Computed values

Crystal & Symmetry & Case & Theory & Remark & Result \\
\hline
elementary step SiI3N(C(CH3)(NCH3))(CH3)* → SiI3* + Me-amd* over Si-terminated IrSi(011) in the b < a < c setting & - & Me-amd: N,N'-dimethylacetamidinate & harmonic transition-state theory on optB88-vdW//rev-vdW-DF2 & the same calculation in rev-vdW-DF2 missed its lab check on barriers; a lower, chelated state may have been missed; the path may rise further; a lower path, on which other bonds change too, may exist; only an estimate, as no saddle converged; further bonds break past the saddle & log10 of the forward rate constant in s⁻¹ (200 °C) 6.2; log10 of the forward rate constant in s⁻¹ (300 °C) 7.3; log10 of the forward rate constant in s⁻¹ (400 °C) 8.1 \\
hydrogen-passivated silicon (110) surface outside the reaction site & - & reaction GeCl4(g) → GeCl3* + Cl* (dissociative adsorption) at two bonded surface atoms (bare Si and bare Si), 1.25 nm² surface cell & r2SCAN+rVV10 & this method missed its lab check on barriers & activation barrier (from the adsorbed state) 0.09 eV; transition-state energy (relative to the separated reactants) -0.29 eV; reverse barrier 2.70 eV; overall barrier (largest rise from any state to a later one) 0.09 eV \\
gaseous Al(C2H5)F2 & - & partial pressure 10 Pa in 100 Pa of N2 & unimolecular rate theory on CCSD(T)//PBE0-D3(BJ) & the same calculation in ωB97M-V missed its lab check on main-group rates & log10 of the total one-step unimolecular decomposition rate in s⁻¹ (100 °C) -11.8; log10 of the total one-step unimolecular decomposition rate in s⁻¹ (200 °C) -6.6; log10 of the total one-step unimolecular decomposition rate in s⁻¹ (300 °C) -3.3; log10 of the total one-step unimolecular decomposition rate in s⁻¹ (400 °C) -0.9; temperature at which the total one-step unimolecular decomposition rate reaches 0.01 s⁻¹ 350 °C \\
a free-standing (100) film of 6 cation layers cut from cubic (fluorite, Fm-3m) CeO2 & - & with 3 H2O taken up on each face per 29 Å² cell & PBEsol on r2SCAN+rVV10 geometries & not checked against measurements; some molecules are loosely bound and turn easily; sensitive to the arrangement of H & magnitude of the difference between its faces' vacuum levels 0.28 eV \\
beta-Si3N4 & - & Au interstitial, N↑ − N↓ equivalent to 1 μB at q = -2 and 0 μB at q = -3 & HISS + one-dimensional multiphonon theory with HSE06 coupling & one charge is never the lowest (negative U); the repulsion is overstated; depends on where the coupling is taken; such values missed their lab check badly, and real capture can be far faster & direct multiphonon capture cross-section at 300 K (electron capture at charge -2) 9.6e-20 cm² \\
a-InGaZnO (In:Ga:Zn = 4:1:1) & - & O atom (neighbours Zn at 2.00 Å (which has 4 O), In at 2.12 Å (4 O), In at 2.16 Å (5 O), In at 2.32 Å (5 O); 3.01 Å from the defect) at an O vacancy (charge +1; the missing O was bonded to 3 In and 1 Zn; nearest metals In at 2.2 Å, In at 2.3 Å, Zn at 2.6 Å, In at 2.6 Å and Ga at 3.3 Å) & r2SCAN & a learned potential made the glass; it may ionize in a larger cell; this form is never the stable one in HSE06 & net s spin on the atom (in its PAW sphere) 0.011 electrons; net p spin on the atom (in its PAW sphere) 0.046 electrons \\
polar Pca2₁ phase of ZrO2 with 6.25 cat.% La and compensating vacancies on 1.56% of O sites & - & (111)-oriented film, ε = -2% (biaxial), one Zr30La2O63 special quasirandom structure, monodomain, x1 along the long cell axis, x3 along P referenced to fluorite & r2SCAN+rVV10 & - & clamped-ion piezoelectric constant e33 0.62 C/m²; internal-strain part of the piezoelectric constant e33 -2.66 C/m²; clamped-ion elastic constant C33 434 GPa \\
reaction Ru(dmbd)* + O* → Ru(CH3C(CH)C(CH2)CH3)* + OH* on Ru(0001) & - & dmbd: 2,3-dimethylbutadiene & RPBE//rev-vdW-DF2 & this method puts whole depositions too far uphill & reaction energy (each species adsorbed separately) 1.05 eV \\
gaseous Ru(cod)(CO)3 & - & name: tricarbonyl(1,5-cyclooctadiene)ruthenium & binary-encounter-Bethe (BEB) theory on Hartree-Fock orbitals with an ωB97M-V threshold & not checked against measurements; Hartree-Fock's electronic state may differ from DFT's & total electron-impact ionization cross section at 8 eV 0.0957 Å²; total electron-impact ionization cross section at 10 eV 0.640 Å²; total electron-impact ionization cross section at 12 eV 1.67 Å²; total electron-impact ionization cross section at 15 eV 4.09 Å²; total electron-impact ionization cross section at 20 eV 9.62 Å²; total electron-impact ionization cross section at 30 eV 19.4 Å² \\
the reaction CH2CHCH2* → CH2CHCH* + H* on Si-terminated MnP-type RhSi(011) (axes b < a < c) & - & - & rev-vdW-DF2 & - & C-H distance in the transition state (breaking bond) 1.19 Å; magnitude of the transition state's imaginary frequency (rigid slab) 211 cm-1; net Bader charge on the adsorbate in the transition state -0.74 e; zero-point correction to the forward barrier -0.11 eV \\
the aqueous conversion of [Co(C3H4N2)(H2O)5]²⁺ (octahedral, quartet, ligand bound by 1 ring N, protonated at ring N) to [Co(C3H4N2)(H2O)4]²⁺ (trigonal bipyramidal, quartet, ligand bound by 1 ring N, protonated at ring N) & - & balanced by liquid water; ligand, in any protonation state: pyrazole & r2SCAN-D4/SMD//B3LYP-D4 with no outer waters & not checked against measurements & standard Gibbs energy change at 25 °C 27.0 kJ/mol \\
amorphous-phase Ga2O3 & - & O atom (bonded to 3 Ga; 2.57 Å from the defect) at an O vacancy (charge 0; the missing O was bonded to 3 Ga; nearest metals Ga at 1.2 Å, Ga at 1.9 Å, Ga at 2.5 Å, Ga at 3.3 Å and Ga at 3.4 Å) & r2SCAN & not checked against measurements; a learned potential made the glass; includes a lasting rearrangement of the glass; with the core hole its sign may differ & initial-state O 1s binding-energy shift (relative to its element's mean in the defect-free film) 0.19 eV; initial-state O 1s binding-energy shift (relative to the same atom without the defect) 0.16 eV \\
Cu & Fm-3m & V migration by the vacancy mechanism, path: the lowest for long-range travel, on Cu's site, paired with a vacancy of Cu & PBEsol & this method missed its lab check & migration volume (positive if pressure raises the barrier) 1.6 Å³; slope of the migration barrier with tensile biaxial strain in the (111) plane (minimum over orientations) -25 meV/%; slope of the migration barrier with tensile biaxial strain in the (111) plane (maximum over orientations) -18 meV/%; slope of the migration barrier with tensile strain under uniaxial stress along [100] (minimum over orientations) -65 meV/%; slope of the migration barrier with tensile strain under uniaxial stress along [100] (maximum over orientations) 36 meV/% \\
Ta(NMe2)5 adsorbed on 4H-SiC(0001), with one H on each top Si atom & - & intact molecule, surface coverage 1.02 nm^-2 & r2SCAN+rVV10 & not checked against measurements & adsorption energy (negative if bound) -0.66 eV \\
amorphous InGaZnO4 of low density (4.75 g/cm³) & - & O atom (bonded to 3 In; 3.95 Å from the defect) at interstitial H (charge -1; as a hydroxyl; nearest metals Ga at 2.5 Å, Zn at 2.5 Å, Ga at 2.9 Å, Zn at 2.9 Å and Zn at 3.2 Å) & LAK on r2SCAN geometries & such values missed their lab check; a learned potential made the glass; metals trap two of the electrons, and in HSE06 such forms are almost never as stable as charge +1; includes a lasting rearrangement of the glass & quadrupole coupling C_Q of ¹⁷O -4.70 MHz \\
S at a Σ = 13 (510)[001] symmetric tilt GB in body-centred cubic Mo & - & 1 solute atom per 0.76 nm² & PBEsol & only its sign in r2SCAN was checked against measurements & Rice-Wang change in the work of separation per solute atom (negative if embrittling) (solute left where the cleavage finds it) -1.67 eV \\
Si–O bond cleavage by aqueous HF2⁻ in the low-k organosilicate cluster model Si(CH3)(OH)2-OH & - & 3 extra explicit H2O, [etchant] = 1 M, associative pathway & r2SCAN-D4/SMD//B3LYP-D4 & this method missed its lab check & Gibbs energy of the reactant complex relative to the separated reactants (25 °C) 2.0 kJ/mol; Gibbs energy of the first transition state relative to the separated reactants (Si-F forms and H transfer, 25 °C) 56.3 kJ/mol; Gibbs energy of the first intermediate relative to the separated reactants (adduct, 25 °C) 38.9 kJ/mol; Gibbs energy of the second transition state relative to the separated reactants (2 H transfers, 25 °C) 41.5 kJ/mol; Gibbs energy of the second intermediate relative to the separated reactants (adduct, 25 °C) 35.6 kJ/mol; Gibbs energy of the third intermediate relative to the separated reactants (adduct, 25 °C) 33.0 kJ/mol \\
Cl/GaAs(110) with 1.5 Cl atoms nm⁻² adsorbed on the originally clean surface & - & 1.35 nm² surface cell & RPBE//r2SCAN+rVV10 & r2SCAN+rVV10 missed its lab check on level shifts & shift of the vacuum level from the unmodified surface (against the potential deep in the slab) 0.43 eV \\
a-InGaZnO (In:Ga:Zn = 1:3:6) & - & O atom (bonded to 1 In, 1 Ga and 1 Zn at 1.86 to 2.15 Å), quenched sample no. 1, free of defects & LAK on r2SCAN geometries & such values missed their lab check; a learned potential made the glass & quadrupole coupling C_Q of ¹⁷O 3.72 MHz \\
wurtzite AlN with Be on 16.7% of the cation sites and Hf on 16.7% of the cation sites & - & stress-free, one quasi-random Al32Be8Hf8N48 cell & r2SCAN+rVV10 & - & effective coordination number of Al 4.0; mean bond length of Al 1.893 Å; effective coordination number of Be 3.6; mean bond length of Be 1.809 Å; effective coordination number of Hf 4.1; mean bond length of Hf 2.042 Å \\
the aqueous equilibrium [MoO4]²⁻ + C4H6O6 ⇌ [MoO2(C4H3O6)(OH)(H2O)]²⁻ & - & ligand, in any protonation state: L-tartrate & ωB97M-V/C-PCM//B3LYP-D4 with no outer waters & not checked against measurements, and ωB97M-V/SMD's mean absolute error on binding constants is 8.1 log units & log10 of the equilibrium constant at 25 °C 15.3 \\
a-Al2O3 with a surface OH coverage of 7.2 per nm² & - & reaction O-H* + MoOCl4 → O-MoOCl3* + HCl at a full inhibitor layer of aniline (bound by aniline + OH* → C6H6N* + H2O; 4.5 per nm²), less one molecule per cell,, A = 1.11 nm², P = 10 Pa & transition-state theory on HSE06-D3(BJ)//r2SCAN+rVV10 & not checked against measurements; from a constrained structure, not a true saddle; one patch of a glass that a learned potential made; the slab has a lower form; the true top may be higher; with estimated vibrations & log10 of the net rate per site in s⁻¹, ignoring competing reactions (250 °C) -5.3; log10 of the net rate per site in s⁻¹, ignoring competing reactions (400 °C) -4.0; log10 of the net rate per site in s⁻¹, ignoring competing reactions (550 °C) -3.3 \\
a-InGaZnO (In:Ga:Zn = 4:2:3) & - & Zn atom (bonded to 4 O; 3.62 Å from the defect) at an O vacancy (charge 0; the missing O was bonded to 3 In and 1 Zn; nearest metals In at 1.8 Å, Zn at 1.8 Å, In at 2.5 Å, In at 3.1 Å and Zn at 3.6 Å) & r2SCAN & such values missed their lab check; a learned potential made the glass & quadrupole coupling C_Q of ⁶⁷Zn -22.3 MHz; field-gradient asymmetry η 0.42 \\
bare C54-TiSi2(001) & - & reaction MoO2Cl2 → MoOCl* + O* + Cl* (in which further bonds part too), 1.57 nm² cell, gas at 10 Pa & transition-state theory on rev-vdW-DF2//r2SCAN+rVV10 & this method missed its lab check on sticking probabilities; a lower path may exist; other bonds change too; the slab has a lower form; with estimated vibrations & Arrhenius activation energy of the reaction from the adsorbed state (250 °C) 0.30 eV; log10 of the rate constant of the reaction from the adsorbed state in s⁻¹ (250 °C) 9.8; log10 of the reverse rate constant in s⁻¹ (250 °C) 4.2; log10 of the reaction probability per collision (250 °C) 0.0 \\
amorphous HfO2 surface at a coverage of 6.7 OH per nm² & - & surface Hf atom (bonded to 6 O, and to O of the adsorbate; 3.3 Å below the adsorbate-free surface's top heavy atom) beside intact adsorbed Si(OEt)4, at a coverage of 0.84/nm² & HSE06 ΔSCF on r2SCAN+rVV10 geometries & its lab check passed, but had no case like this; one small patch, and a learned potential made the glass; a bond of the surface opens; less sure for a transition metal in a compound & core-level Hf 4f7/2 binding-energy shift (relative to the substrate's own line) 0.50 eV \\
Hf0.5Zr0.5O2 in space group Pca2₁ (No. 29) & - & zero external stress, one Hf16Zr16O64 SQS supercell, one domain, index 1 for the long axis and 3 for the polar axis, pointing along P relative to fluorite & r2SCAN & not checked against measurements & piezoelectric constant e33 -1.37 C/m²; piezoelectric constant e31 -1.87 C/m²; piezoelectric constant e32 -1.66 C/m²; piezoelectric constant e15 -0.30 C/m²; piezoelectric constant e24 0.68 C/m² \\
a-SiO2 with a surface OH coverage of 4.1 per nm² & - & reaction O-H* + HfCp(NMe2)3 → O-Hf(C5H5)(NMe2)2* + HNMe2 (HfCp(NMe2)3 = (cyclopentadienyl)tris(dimethylamido)hafnium) at a full inhibitor layer of trimethoxy(propyl)silane (bound by Si(nPr)(OMe)3 + H* → SiC5H13O2* + CH4O; 2.8 per nm²), less one molecule per cell,, 1.45 nm² supercell & r2SCAN+rVV10 & not checked against measurements; from a constrained structure, not a true saddle; one patch of a glass that a learned potential made; the slab has a lower form; the top may be a constrained point on the way into the layer & transition-state energy (relative to the separated reactants) 0.04 eV; shift of the transition-state energy by the inhibitor (inhibited less uninhibited surface, each at its best site) 1.63 eV \\
amorphous In-Ga-Zn oxide (In:Ga:Zn = 1:3:2) & - & interstitial H (charge 0; with a neutral H atom or a hole on O) & HSE06 on r2SCAN geometries & not checked against measurements; a learned potential made the glass; such forms are almost never the stable ones; most sites ionize in HSE06 & standard deviation of the whole ESR pattern from In, Ga and H hyperfine splittings (mean over 9 sites) 21.7 mT; standard deviation of the whole ESR pattern from In, Ga and H hyperfine splittings (lowest of 9 sites) 11.6 mT; standard deviation of the whole ESR pattern from In, Ga and H hyperfine splittings (highest of 9 sites) 41.0 mT; scatter (1σ) of the standard deviation of the whole ESR pattern from In, Ga and H hyperfine splittings (over 9 sites) 8.8 mT \\
gas-phase reaction WCl5 + HF → WFCl4 + HCl & - & - & transition-state theory on CCSD(T)//PBE0-D3(BJ) & not checked against measurements; spin-orbit coupling is treated only roughly; the barrier from the reactants' complex may be much higher & log10 of the rate per molecule in s⁻¹ under 100 Pa of the co-reactant (200 °C) 0.7; log10 of the rate per molecule in s⁻¹ under 100 Pa of the co-reactant (300 °C) 1.1; log10 of the rate per molecule in s⁻¹ under 100 Pa of the co-reactant (400 °C) 1.5 \\
monoclinic (P21/c) ZrO2 with Ge on 6.25% of the cation sites & - & clamped to the polar phase's (001) plane at +2% biaxial strain, in its own lowest orientation, one quasi-random Zr30Ge2O64 cell & LDA & not checked against measurements & energy relative to the polar Pca21 film -63.5 meV per formula unit \\
Ir_2 on clean TaC(100) & - & lowest-energy structure found, unreacted with the surface & r2SCAN+rVV10 & this method missed its lab check & binding energy per atom against isolated adatoms (positive if bound) 0.55 eV; energy to detach one atom as an isolated adatom 1.09 eV; energy per atom relative to the bulk metal 1.35 eV; binding energy per atom against free atoms (positive if bound) 6.22 eV \\
neutral Ge–Sn bond hydrolysis in Ge(OH)3–SnH3 (GeSn cluster model) in water & - & +3 explicit H2O, pure H2O, associative & PBE0-D3(BJ)/SMD//B3LYP-D4 & this method missed its lab check & Gibbs energy of the reactant complex relative to the separated reactants (25 °C) 12.6 kJ/mol; Gibbs energy of the first intermediate relative to the separated reactants (adduct, 25 °C) 87.2 kJ/mol; Gibbs energy of the second transition state relative to the separated reactants (Ge-Sn breaks, 25 °C) 119.9 kJ/mol; Gibbs energy of the second intermediate relative to the separated reactants (with the bond broken and a new group on the center, 25 °C) 111.0 kJ/mol; Gibbs energy of the third transition state relative to the separated reactants (H transfer, 25 °C) 126.8 kJ/mol; Gibbs energy of the product complex relative to the separated reactants (25 °C) 39.0 kJ/mol \\